A Mg_Ga center (next to 1 As and 3 P) in GaAl₂PAs₂ in No. 156 (1 in 8) was studied in PBEsol, where its theoretical maximum gap around the Fermi energy equals 1.247 eV and its theoretical HOMO-LUMO energy gap ΔE_HL equals 0.000 eV. The (100) surface of Ga4AlSb5 in I-4m2 (4.3 Å film) was studied in PBEsol, where its E_vac − E_CBM equals 4.02 eV. Pd₇ZnAs₂Te₂ in No. 139 was studied in r2SCAN, where its DOS within ~0.4 eV of E_F equals 0.386 states/eV per atom. ScHfZrZn₃ in No. 139 was studied in PET-MAD-S 1.6 (machine-learned potential), where its modulus of rigidity (Hill average) equals 28.73 GPa, its VRH-averaged elastic modulus E equals 78.29 GPa, its highest Γ-point phonon frequency of the simulation cell equals 240.5 cm^-1, its mixing energy relative to ScZr₂Zn₃ and ScHf₂Zn₃ in the P4/mmm structure equals 2.530 meV/atom, its Poisson's ratio from the Hill-averaged bulk and shear moduli equals 0.362 and its longitudinal acoustic velocity (polycrystalline average) equals 4.136 km s⁻¹. A Pd_Pt⁰ center (site 1 of 2) in Pt₄Pd₅In₄ in No. 2 (26-atom cell, from the pure elements) was studied in PET-OMAD-S (machine-learned potential), where its formation enthalpy equals -0.23 eV. RbMgIrCl₆ in No. 149 was studied in PBEsol, where its modulus of rigidity (Hill average) equals 8.94 GPa, its VRH-averaged elastic modulus E equals 23.31 GPa, its elastic stiffness coefficient c11 equals 40.82 GPa, its elastic stiffness coefficient c12 equals 16.13 GPa and its elastic stiffness coefficient c13 equals 12.26 GPa. A Va_C⁰ center (site 3 of 3) in Ta₅Ti₃C₈ in No. 12 (32-atom cell, from the pure elements) was studied in MACE-MPA-0 (machine-learned potential), where its formation enthalpy equals 0.71 eV. A Va_Sb⁰ center in CuSnSbSe₃ in No. 11 (24-atom cell, from the pure elements) was studied in rev-vdW-DF2 (remark: doubtful: it includes the strain energy of another functional's geometry), where its formation enthalpy equals 1.12 eV. A Cu_Zn center (site 2 of 2) in BeHgZn₂S₄ in No. 160 (1 in 8) was studied in PET-OMat-S (machine-learned potential), where its substitution energy equals 1.36 eV. A Srᵢ⁰ center in Sr₂In₂Al in No. 12 (30-atom cell) was studied in SOGGA11, where its DOS within ~0.4 eV of E_F equals 0.389 states/eV per atom. Ni substituting for Pt in Mo5RuPtAl in Pmm2 (1 in 4) was studied in r2SCAN, where its substitution energy equals 0.69 eV. Within LDA, InHBr(001) surface in No. 12 (17.9 Å film) (remark: doubtful: it includes the strain energy of another functional's geometry) is found to have a specific surface energy of 0.15 J/m2. Within PBEsol+SOC, Li3PrSb2 in P-3m1 is found to have a DOS within ~0.4 eV of E_F of 1.060 states/eV per atom, a maximum atom-resolved spin moment of 1.952 Bohr magnetons and a maximum on-site orbital magnetic moment (absolute value) of 2.160 Bohr magnetons. An Au_Pt center in PtCu₃ in No. 221 (1 in 8) was studied in rVV10, where its DOS within ~0.4 eV of E_F equals 0.414 states/eV per atom. Within HSE06, Ti₅RhSb₂(101) surface in No. 140 (4.6 Å film) is found to have a DOS within ~0.2 eV of E_F of 0.770 states/eV per atom. HfRuPtSi₂ in No. 119 was studied in LDA, where its theoretical E_gap equals 0.00 eV. BaNiO2 in Cmcm was studied in HSE06, where its theoretical maximum gap around the Fermi energy equals 2.680 eV and its theoretical HOMO-LUMO energy gap ΔE_HL equals 2.680 eV. SrMg₂P₂O₈ in No. 147 was studied in HSE12s, where its theoretical minimum direct energy gap equals 7.002 eV. Within MACE-MPA-0 (machine-learned potential), Pd₂Ni₂Zn₃ in No. 166 (remark: without LO-TO splitting) is found to have a highest-frequency Γ mode without LO–TO splitting of 202 cm^-1. Within HSE06, Ni₅AgAu₂In₁₆ in No. 23 is found to have a theoretical E_gap of 0.00 eV. A Br_O center in Ge₂N₂O in No. 36 (25% Br) was studied in r2SCAN, where its cell length a equals 9.956 Å, its cell parameter along the b axis equals 5.837 Å, its cell parameter along the c axis equals 5.136 Å, its average nearest-neighbor distance at the 2-coordinate dopant site equals 2.477 Å and its change in cell volume per atom equals 8.123 %. Within r2SCAN, a Ca_Y center (13-fold site) in MgY₂ in No. 123 (1 in 16) is found to have a cell length a of 3.741 Å, a cell parameter along the c axis of 12.88 Å, an average nearest-neighbor distance at the 13-coordinate dopant site of 3.626 Å and a change in cell volume per atom of 0.883 %. A Co_Cu center (site 4 of 4) in Mo₃Cu₄Al₄ in No. 8 (1 in 12) was studied in AM05 (remark: doubtful: it includes the strain energy of another functional's geometry), where its substitution energy equals -0.23 eV. A Va_Ti⁰ center in Ti₂WMoTe₈ in No. 187 (48-atom cell) was studied in LDA, where its DOS within ~0.4 eV of E_F equals 0.363 states/eV per atom. Zn substituting for Al in Ca2Al2Se5 in P-3m1 (1 in 8) was studied in r2SCAN+D3(BJ), where its substitution energy equals 1.34 eV. In2MnTi2S6 in C2/m was studied in PBEsol, where its enthalpy of formation equals -0.92 eV per atom. Within HSE06, a (100) slab of BaTiNiAs₂ (about 12 Å thick, with Hf for the outermost Ti) (remark: doubtful) is found to have a VBM depth below vacuum of 4.01 eV. A two-dimensional structure of TaSe₂ in No. 166 (1 layer) was studied in LDA+SOC, where its DOS within ~0.2 eV of E_F equals 0.627 states/eV per atom. Within HSE06, ordered Mg₀.₅Hg₀.₅Se(010) surface in No. 8 (8.6 Å film) is found to have an E_vac − E_CBM of 4.09 eV. Within HSE06, a Va_Ge⁰ center (site 3 of 3) in Mo₂Ge₃ in No. 12 (30-atom cell) is found to have a DOS within ~0.4 eV of E_F of 0.365 states/eV per atom. Within PBEsol, Y₅PdCu₄(110) surface in No. 123 (4.9 Å film) is found to have a specific surface energy of 1.16 J/m2. MgZnCd4S2Se4 in Cm was studied in HSE06, where its theoretical E_gap equals 1.98 eV.